First-principles data

Task: estimate the r2SCAN+rVV10 result for GaBF4 in Pbcn.
Answer: total magnetic moment per atom 0.0 μB/atom

Q: What does r2SCAN+rVV10 give for Sr3Pt2Bi2I in P6_3/mmc?
A: The total magnetic moment per atom is 0.0 μB/atom.

Task: estimate the r2SCAN+rVV10 result for TaS3 in P2_1/m.
Answer: total magnetic moment per atom 0.0 μB/atom

Task: estimate the GGA-PBEsol result for ZrB12 in Fm-3m.
Answer: total magnetic moment per atom 0.0 μB/atom

Task: estimate the optB86b-vdW result for NbO2I in P2_1/m.
Answer: total magnetic moment per atom 0.0 μB/atom

Task: estimate the r2SCAN+rVV10 result for RaGe2Br6 in Cmmm.
Answer: total magnetic moment per atom 0.0 μB/atom

Task: estimate the r²SCAN result for SnNbHTe in R3m.
Answer: total magnetic moment per atom 0.0 μB/atom

Q: What does r2SCAN+rVV10 give for Sc3CuO in R-3c?
A: The total magnetic moment per atom is 0.0 μB/atom.

Task: estimate the r²SCAN result for CsVWO6 in Fddd.
Answer: total magnetic moment per atom 0.0 μB/atom

Q: What does r²SCAN give for Ca3Cu2(CN2)N2 in P-4m2?
A: The total magnetic moment per atom is 0.0 μB/atom.

Q: What does r2SCAN+rVV10 give for Rb2CN2 in C2/m?
A: The total magnetic moment per atom is 0.0 μB/atom.

Task: estimate the r2SCAN+rVV10 result for AgCl in P6_3/mmc.
Answer: total magnetic moment per atom 0.0 μB/atom

Q: What does r²SCAN give for Ba3SrPb3Si in Imm2?
A: The total magnetic moment per atom is 0.0 μB/atom.

Task: estimate the r²SCAN result for NbP4 in C2/c.
Answer: total magnetic moment per atom 0.0 μB/atom

Task: estimate the DFT-LDA result for ZrNiAl in P-62m.
Answer: total magnetic moment per atom 0.0 μB/atom

Task: estimate the r²SCAN result for Li3BaCd2P3 in R3m.
Answer: total magnetic moment per atom 0.0 μB/atom